PBE run on MoMnB2 (I-4m2, no. 119), on the lattice of WMoB2 finished: mean density of states in a window of roughly ±0.2 eV centred on EF = 0.453 states/eV per atom, spin polarization near EF = -9.63 %, maximum spin magnetic moment on a single atom = 2.264 Bohr magnetons